{"compound": "Al3AsInP2Sb", "space_group": "No. 8", "system": "+1% biaxial strain parallel to (100)", "method": "PET-MAD-S 1.6+D3(BJ) (machine-learned potential)", "energy relative to the unstrained structure [meV per atom]": 2.089, "average in-plane stress (tensile positive) [GPa]": 1.390}
{"compound": "Mo4NbW2", "space_group": "No. 12", "system": "uniaxially strained by +0.8% along [001]", "method": "GGA-PBEsol", "remark": "doubtful", "energy relative to the unstrained structure [meV per atom]": 0.883}